Crystal & Case & Theory & Remark & Isotropic part of the ¹¹⁵In hyperfine tensor [MHz] & Smallest-magnitude principal value of the ¹¹⁵In hyperfine tensor [MHz] & Middle eigenvalue of the In-115 hyperfine matrix (ordered by magnitude) [MHz] & ¹¹⁵In HFCC (largest-magnitude principal component) [MHz] \\
\hline
amorphous InGaZnO_x (In/Ga/Zn molar ratio 1/1/2) & In atom (neighbours O at 2.05, 2.09, 2.13, 2.17 and 2.21 Å; nearest metal Zn at 3.03 Å; 4.07 Å from the defect) at an O vacancy (charge +1; the missing O was bonded to 3 In and 1 Zn; nearest metals Zn at 1.9 Å, In at 2.1 Å, In at 2.4 Å, In at 2.7 Å and Zn at 3.6 Å) & LAK on r2SCAN geometries & not checked against measurements; a learned potential made the glass; it may ionize in a larger cell; the isotropic part lacks core polarization; this form is never the stable one in HSE06 & 222 & 218 & 218 & 229 \\
amorphous ternary oxide containing indium and zinc in a mole ratio of 1 to 2 & In atom (neighbours O at 2.06, 2.08, 2.14, 2.19 and 2.20 Å; nearest metal In at 3.19 Å; 2.48 Å from the defect) at interstitial H (charge 0; as H on metal; nearest metals Zn at 1.7 Å, In at 2.1 Å, In at 2.5 Å, Zn at 2.9 Å and Zn at 3.0 Å) & LAK on r2SCAN geometries & a learned potential made the glass; the structure isn't a minimum in HSE06; the isotropic part lacks core polarization; this form is never the stable one in HSE06 & -62.0 & -59.6 & -62.2 & -64.2 \\
amorphous ternary oxide containing indium and zinc in a mole ratio of 5 to 1 & In atom (neighbours O at 2.07, 2.11, 2.11, 2.18, 2.40 and 2.44 Å; nearest metal In at 3.12 Å; 4.98 Å from the defect) at an O vacancy holding one H (charge 0; as H on metal; the missing O was bonded to 3 In and 1 Zn; nearest metals Zn at 2.1 Å, In at 2.1 Å, In at 2.2 Å, In at 2.4 Å and In at 3.4 Å) & DFT (r2SCAN) & not checked against measurements; a learned potential made the glass; it may ionize in a larger cell; this method's Ga and In couplings were 30 to 70% too small in two measured radicals; the isotropic part lacks core polarization; this form is never the stable one in HSE06 & 69.0 & 67.6 & 67.7 & 71.6 \\
amorphous InGaZnO4 of low density (4.75 g/cm³) & In atom (neighbours O at 2.09, 2.10, 2.14, 2.21 and 2.22 Å; nearest metal Ga at 2.99 Å; 3.76 Å from the defect) at an O vacancy holding one H (charge 0; as H on metal; the missing O was bonded to 1 In, 1 Ga and 1 Zn; nearest metals In at 1.7 Å, Zn at 2.2 Å, Zn at 3.2 Å, In at 3.4 Å and Ga at 3.4 Å) & DFT (r2SCAN) & not checked against measurements; a learned potential made the glass; this method's Ga and In couplings were 30 to 70% too small in two measured radicals; the isotropic part lacks core polarization; this form is never the stable one in HSE06 & 125 & 122 & 123 & 131 \\
amorphous ternary oxide containing indium and gallium in a mole ratio of 2 to 1 & In atom (neighbours O at 2.14, 2.15, 2.17, 2.19 and 2.21 Å; nearest metal Ga at 3.31 Å; 4.74 Å from the defect) at an O vacancy (charge +1; the missing O was bonded to 3 In; nearest metals In at 1.9 Å, In at 2.1 Å, In at 2.3 Å, In at 3.4 Å and In at 3.4 Å) & HSE06 on r2SCAN geometries & not checked against measurements; a learned potential made the glass; this method's Ga and In couplings were 30 to 70% too small in two measured radicals; the isotropic part lacks core polarization; this form is never the stable one in HSE06 & 150 & 146 & 146 & 157 \\
amorphous InGaZnO_x (In/Ga/Zn molar ratio 4/2/3) & In atom (neighbours O at 2.08, 2.11, 2.16, 2.18 and 2.23 Å; nearest metal In at 3.30 Å; 2.34 Å from the defect) at an O vacancy (charge +1; the missing O was bonded to 4 In; nearest metals In at 2.2 Å, In at 2.3 Å, In at 2.4 Å, In at 2.5 Å and In at 3.2 Å) & HSE06 on r2SCAN geometries & not checked against measurements; a learned potential made the glass; it may ionize in a larger cell; this method's Ga and In couplings were 30 to 70% too small in two measured radicals; the isotropic part lacks core polarization; this form is never the stable one in HSE06 & 506 & 493 & 494 & 531 \\
amorphous InGaZnO_x (In/Ga/Zn molar ratio 1/2/1) & In atom (neighbours O at 2.07, 2.10, 2.19, 2.20 and 2.28 Å; nearest metal Ga at 2.96 Å; 4.21 Å from the defect) at an O vacancy (charge +1; the missing O was bonded to 2 Ga and 1 Zn; nearest metals Ga at 1.9 Å, Zn at 1.9 Å, Ga at 1.9 Å, Ga at 3.1 Å and Ga at 3.3 Å) & LAK on r2SCAN geometries & not checked against measurements; a learned potential made the glass; the structure isn't a minimum in HSE06; the isotropic part lacks core polarization; this form is never the stable one in HSE06 & 15.6 & 15.2 & 15.5 & 16.2 \\
amorphous ternary oxide containing indium and zinc in a mole ratio of 1 to 5 & In atom (neighbours O at 2.11, 2.12, 2.17, 2.20 and 2.26 Å; nearest metal In at 3.10 Å; 5.67 Å from the defect) at an O vacancy (charge +1; the missing O was bonded to 3 In; nearest metals In at 1.9 Å, In at 2.2 Å, In at 2.9 Å, Zn at 3.1 Å and Zn at 3.2 Å) & DFT (r2SCAN) & not checked against measurements; a learned potential made the glass; it may ionize in a larger cell; this method's Ga and In couplings were 30 to 70% too small in two measured radicals; the isotropic part lacks core polarization; this form is never the stable one in HSE06 & 35.3 & 35.2 & 35.2 & 35.5 \\
amorphous In-Ga-Zn oxide (In:Ga:Zn = 4:1:1) & In atom (neighbours O at 2.11, 2.15, 2.16, 2.17 and 2.20 Å; nearest metal Ga at 3.22 Å; 6.38 Å from the defect) at an O vacancy holding one H (charge 0; as H on metal; the missing O was bonded to 2 In, 1 Ga and 1 Zn; nearest metals Zn at 2.0 Å, In at 2.3 Å, In at 2.3 Å, Ga at 2.3 Å and Ga at 3.3 Å) & LAK on r2SCAN geometries & not checked against measurements; a learned potential made the glass; it may ionize in a larger cell; the isotropic part lacks core polarization; this form is never the stable one in HSE06 & 110 & 108 & 108 & 115 \\
In₂O₃ in the amorphous state & In atom (neighbours O at 2.06, 2.10, 2.17, 2.20 and 2.44 Å; nearest metal In at 3.29 Å; 1.91 Å from the defect) at an O vacancy (charge +1; the missing O was bonded to 4 In; nearest metals In at 1.9 Å, In at 2.2 Å, In at 2.3 Å, In at 2.6 Å and In at 3.6 Å) & LAK on r2SCAN geometries & not checked against measurements; a learned potential made the glass; it may ionize in a larger cell; the isotropic part lacks core polarization; this form is never the stable one in HSE06 & 680 & 653 & 654 & 733 \\
amorphous In-Ga-Zn oxide (In:Ga:Zn = 1:4:1) & In atom (neighbours O at 2.08, 2.10, 2.13, 2.15 and 2.26 Å; nearest metal Ga at 3.10 Å; 6.3 Å from the defect) at an O vacancy holding one H (charge 0; as H on metal; the missing O was bonded to 3 Ga; nearest metals Ga at 1.8 Å, Ga at 2.0 Å, Ga at 2.3 Å, In at 2.9 Å and Zn at 3.1 Å) & HSE06 on r2SCAN geometries & not checked against measurements; a learned potential made the glass; the structure isn't a minimum in HSE06; this method's Ga and In couplings were 30 to 70% too small in two measured radicals; the isotropic part lacks core polarization; this form is never the stable one in HSE06 & 46.6 & 45.1 & 45.3 & 49.4 \\
amorphous In-Ga-Zn oxide (In:Ga:Zn = 3:1:1) & In atom (neighbours O at 2.11, 2.16, 2.25, 2.26, 2.35 and 2.36 Å; nearest metal In at 3.04 Å; 4.06 Å from the defect) at an O vacancy (charge +1; the missing O was bonded to 3 In; nearest metals In at 2.1 Å, In at 2.1 Å, In at 2.1 Å, Ga at 3.5 Å and In at 3.8 Å) & LAK on r2SCAN geometries & not checked against measurements; a learned potential made the glass; the isotropic part lacks core polarization; this form is never the stable one in HSE06 & 55.7 & 53.5 & 53.7 & 59.9 \\